First-principles data

Task: estimate the one-shot HSE06 on r2SCAN+rVV10 orbitals and geometries result for a polar o-phase (Pca21) HfO2 (001) film with 3 layers of metal ions and vacuum on both sides (polar axis c, with 1 × (F⁻ added on the positive face and O replaced by F on the negative face) per 26 Å² cell) (remark: not checked against measurements; the bare film is only metastable).
Answer: E(modified film + released H2O) − E(bare film + consumed HF), per pair of charges added to the faces -3.967 eV and shift in bulk-based ionization potential from the bare-slab value (averaged over both surfaces) -0.07 eV